First-principles data

DFT (PBE) predicts that NbGa3 in I4/mmm (remark: doubtful) has a resistivity times mean free path, ρλ (along c) of 35.92 10⁻¹⁶ Ω m².
DFT (PBEsol) predicts that Fe2YSi2 in I4/mmm (on the lattice of Fe2ZrSi2) has a resistivity times mean free path, ρλ (along c) of 7.209 10⁻¹⁶ Ω m².
DFT (PBE) predicts that PtNiGe in No. 156 has a resistivity times mean free path, ρλ (along c) of 12.09 10⁻¹⁶ Ω m².
DFT (PBE) predicts that Hf2NbC2N in I4mm (on the lattice of Hf2ZrC2N) has a resistivity times mean free path, ρλ (along c) of 18.33 10⁻¹⁶ Ω m².
DFT (PBEsol) predicts that CoAl<sub>4</sub> in No. 139 has a resistivity times mean free path, ρλ (along c) of 10.80 10⁻¹⁶ Ω m².
DFT (PBEsol) predicts that HfV2WN2 in P4mm has a resistivity times mean free path, ρλ (along c) of 13.47 10⁻¹⁶ Ω m².
DFT (PBE) predicts that PdTiGe in No. 129 has a resistivity times mean free path, ρλ (along c) of 25.83 10⁻¹⁶ Ω m².
DFT (PBEsol) gives BaFe<sub>2</sub>P<sub>2</sub> in No. 139 a resistivity times mean free path, ρλ (along c) of 27.47 10⁻¹⁶ Ω m².
DFT (PBE) gives anti-CdI2-type ditantalum carbide (P = 10 GPa) a resistivity times mean free path, ρλ (along c) of 19.50 10⁻¹⁶ Ω m².
DFT (PBEsol) gives YNi<sub>2</sub>P<sub>2</sub> in No. 139 (fixed YNi<sub>2</sub>Si<sub>2</sub> cell) a resistivity times mean free path, ρλ (along c) of 12.27 10⁻¹⁶ Ω m².
DFT (PBEsol) gives NiAs-type CrSb in P63/mmc (no spin) a resistivity times mean free path, ρλ (along c) of 7.160 10⁻¹⁶ Ω m² and an energy relative to the ferromagnetic start of 269.6 meV per Cr atom.
DFT (PBE) predicts that Ta<sub>2</sub>VN<sub>3</sub> in No. 174 (fixed Ta<sub>2</sub>NbN<sub>3</sub> cell) has a resistivity times mean free path, ρλ (along c) of 34.34 10⁻¹⁶ Ω m².
DFT (PBE) gives TiAlN in No. 119 a resistivity times mean free path, ρλ (along c) of 27.17 10⁻¹⁶ Ω m².
DFT (PBE) predicts that 1T-titanium(IV) telluride in No. 164 has a resistivity times mean free path, ρλ (along c) of 66.60 10⁻¹⁶ Ω m².
DFT (PBE) predicts that Pt<sub>2</sub>In<sub>3</sub> in No. 164 has a resistivity times mean free path, ρλ (along c) of 27.08 10⁻¹⁶ Ω m².
DFT (PBEsol) predicts that LaHg2 in P6/mmm has a resistivity times mean free path, ρλ (along c) of 7.658 10⁻¹⁶ Ω m².
DFT (PBEsol) predicts that YCo<sub>2</sub>Si<sub>2</sub> in No. 139 has a resistivity times mean free path, ρλ (along c) of 10.77 10⁻¹⁶ Ω m².
DFT (PBE) predicts that hcp elemental silver in No. 194 has a resistivity times mean free path, ρλ (along c) of 8.973 10⁻¹⁶ Ω m².
DFT (PBE) predicts that CuNiAl<sub>3</sub> in No. 156 (fixed PtNiAl<sub>3</sub> cell) has a resistivity times mean free path, ρλ (along c) of 19.21 10⁻¹⁶ Ω m².
PBE+D3(BJ) predicts that NbWS<sub>3</sub>Se in No. 156 has a resistivity times mean free path, ρλ (along c) of 126.8 10⁻¹⁶ Ω m².
DFT (PBE) predicts that rhombohedral elemental bismuth in No. 166 (P = 4.5 GPa) (remark: doubtful) has a resistivity times mean free path, ρλ (along c) of 98.65 10⁻¹⁶ Ω m².
DFT (PBEsol) predicts that HgGaTe2 in R-3m (on the lattice of InGaTe2) has a resistivity times mean free path, ρλ (along c) of 21.47 10⁻¹⁶ Ω m².
DFT (PBEsol) gives HfWVC<sub>2</sub> in No. 160 a resistivity times mean free path, ρλ (along c) of 15.43 10⁻¹⁶ Ω m².
DFT (PBE) predicts that TiRuPtSi<sub>2</sub> in No. 119 has a resistivity times mean free path, ρλ (along c) of 9.130 10⁻¹⁶ Ω m².